{"formula": "CsZnInP2", "sg": "No. 12", "case": "(100) slab, 13.3 Å thick", "xc": "PET-OMat-S (machine-learned potential)", "specific surface energy [J m⁻²]": 0.35}
{"formula": "HgGeSe", "sg": "No. 156", "case": "cadmium replacing mercury (CdHg), sublattice concentration 1/9", "xc": "DFT (r2SCAN)", "mean density of states in a window of roughly ±0.4 eV centred on EF [states/eV per atom]": 0.079}